Calculated properties

We ran vdW-DF2 on Zn substituting for Ni in Co2NiAg (P4/mmm) (1 in 8) and found that its DOS within ~0.4 eV of EF is 1.306 states/eV per atom, its spin polarisation of the electronic states near the Fermi level is -73.26 % and its largest on-site spin moment is 1.689 Bohr magnetons.

When Ti5Co6Cu (Immm) is calculated with BEEF-vdW, the DOS within ~0.4 eV of EF is 0.940 states/eV per atom.